* free-standing ZrO2 slab (parent phase: polar orthorhombic Pca21, orientation: (001), cation layers: 6), polar axis c, 1×2 cell, with 2 × (OH⁻ added on the positive face and H⁺ added on the negative face), doped with 1 N for O and 1 F for O per 53 Å² cell, dopants in the outermost cation layer at the polarization's positive face: r2SCAN+rVV10 (remark: not checked against measurements; includes a lasting rearrangement of the host) distance between the closest pair of N and F atoms 2.95 Å, mean bond-vector change far from the dopant atoms 0.00 Å